DFT results

compound; case; method; remark; result
hydroxylated monoclinic HfO2(-111) slab with a terminal OH density of 2.3 nm⁻² and a bridging OH density of 2.3 nm⁻²; "reaction O-H* + Hf(NMe2)4 → O-Hf(NMe2)3* + HNMe2 (Hf(NMe2)4 = tetrakis(dimethylamido)hafnium) at a full inhibitor layer of (dimethylamino)trimethylsilane (bound by SiMe3(NMe2) + H* → SiC3H9* + C2H7N; 3.1 per nm²), less one molecule per cell,, 1.31 nm² surface unit cell"; r2SCAN+rVV10; "not checked against measurements; a surface atom is drawn up, over an unknown barrier; other bonds change too; the reference layer relaxed to a lower form"; reaction energy (from the separated reactants to the separated products) -1.37 eV
bare Ru(0001); "reaction Ru(tmm)(CO)3 → C7H5O3Ru* + H* (by C-H scission; Ru(tmm)(CO)3 = tricarbonyl(trimethylenemethane)ruthenium) at a full inhibitor layer of (tert-butyl)(dimethylamino)dimethylsilane (bound by SiMe2(tBu)(NMe2) → SiC8H20N* + ½ H2; 1.9 per nm²), 1.57 nm² cell"; optB88-vdW//r2SCAN+rVV10; "not checked against measurements; the inhibitors move aside, over an unknown barrier"; reaction energy (from the separated reactants to the adsorbed products) 0.05 eV
amorphous SiO2 with 4.1 OH per nm²; "reaction [C2H3O2]* + RuCpEt(CO)2 → [C2H3O2]Ru(C5H5)Et(CO)* + CO (RuCpEt(CO)2 = dicarbonyl(cyclopentadienyl)(ethyl)ruthenium) at a full inhibitor layer of acetic acid (bound by AcOH + OH* → C2H3O2* + H2O; 3.4 per nm²), less one molecule per cell,, 1.45 nm² cell"; r2SCAN+rVV10; "not checked against measurements; one patch of a glass that a learned potential made; the slab has a lower form"; "reaction energy (from the separated reactants to the adsorbed products) 1.17 eV; reaction energy (from the separated reactants to the separated products) 1.37 eV"
bare TiN(100) slab; "reaction C5HF6O2* + H2 → Hhfac + H* at a full inhibitor layer of hexafluoroacetylacetone (enol) (bound by Hhfac → C5HO2F6* + ½ H2; 2.8 per nm²), 1.78 nm² surface unit cell"; RPBE//r2SCAN+rVV10; "r2SCAN+rVV10 missed its lab check on layers' densities and losses; its electronic state is in doubt; other bonds change too"; reaction energy (from the separated reactants to the separated products) -0.22 eV